Simulation summary

TASK run on ScI3 (R-3, No. 148), (0001)-plane biaxial strain: +3% finished: theoretical electronic band gap = 2.88 eV
hybrid DFT (HSE06) run on rock-salt BaO (Fm-3m) finished: theoretical electronic band gap = 3.26 eV; vs experiment: band gap 4.2 eV (single crystal)
r²SCAN50 run on Cd8S6SeTe (R3m, No. 160), under uniaxial strain of -2% in the [0001] direction finished: theoretical electronic band gap = 2.92 eV
hybrid DFT (HSE06) run on La2PtSe (R-3m) finished: theoretical electronic band gap = 0.00 eV
LDA (VWN) run on Cs3H2F (Immm) finished: theoretical electronic band gap = 2.45 eV
hybrid DFT (HSE06) run on Mg2Ni4AsP3 (Amm2), +5.4% shear strain between [100] and [001] finished: theoretical electronic band gap = 0.00 eV
hybrid DFT (HSE06) run on SrO2 (Immm, No. 71) finished: theoretical electronic band gap = 4.29 eV
hybrid DFT (HSE06) run on Pb5Se3Te2 (Immm, No. 71), pressurized to 4 GPa finished: theoretical electronic band gap = 0.48 eV
v2-sregTM run on PtAg5 (P-62m, No. 189) finished: theoretical electronic band gap = 0.00 eV
rVV10 run on NiWF6 (R-3) (remark: doubtful: the gap is so narrow that the bands may be crossed or inverted) finished: theoretical electronic band gap = 0.09 eV
BEEF-vdW run on MoZnB4 (Immm, No. 71) finished: theoretical electronic band gap = 0.00 eV
DFT-PBEsol run on SrCaAuP (F-43m, No. 216) finished: theoretical electronic band gap = 0.39 eV